YFe₂P₂ [I4/mmm, tetragonal], same cell size and shape as YRu₂P₂ / HSE12s / calculated band gap: 0.0 eV
TaZrCrMo₃ [R3m, rhombohedral] / HISS / calculated band gap: 0.0 eV